At the HSE06 level, SiC (P63mc (6H)) shows a theoretical band-gap energy of 2.91 eV.

At the HSE06 level, TiO2 (P42/mnm, #136) shows a theoretical band-gap energy of 3.37 eV. Measurements on TiO2 (P42/mnm) find a band gap of 3.0 eV (rutile).